Calculated properties

crystal & space group & theory & volume [Å³/atom] \\
\hline
Hf$_4$S$_6$SeTe & P3m1 & r2SCAN+rVV10 & 23.6 \\